DFT results

WC gives In3Ga (Pm-3m) (with the lattice vectors of In3Sn) (remark: doubtful) a density of states within about 0.2 eV of the Fermi energy of 0.550 states/eV per atom and an average electron speed at the Fermi level of 9.806 10⁵ m/s.
r²SCAN predicts that BeZnPb2As4 (I-4) has a formation energy per atom of -0.12 eV per atom.
HSE06 gives NbRuIrCo (Pmmm) a mean atomic volume of 13.5 Å^3/atom.
GW (G0W0 from r2SCAN) gives BiAsO4 (Pbcn) a calculated E_gap of 4.45 eV.
HSE06 gives YSc2Al3N6 (P-3m1) a calculated lowest direct bandgap of 2.064 eV.
PBEsol gives RhAuAg4 (Pmmm) a bulk modulus of 147 GPa.
r²SCAN predicts that ZrPd2Cu (I4/mmm) has a phonon-limited in-plane resistivity ρ_ab at 300 K of 11.05 μΩ-cm, a phonon-induced electrical resistivity in the c direction at 300 K of 11.07 μΩ-cm, an electron-phonon coupling constant λ of 0.190 and an electron mean free path at 300 K of 13.26 nm.
PBEsol predicts that Pb2GeTe2F2 (P-4m2) (with the lattice vectors of Ba2GeTe2F2) has a lowest zone-center optical phonon frequency (negative if imaginary) of -56.41 cm⁻¹.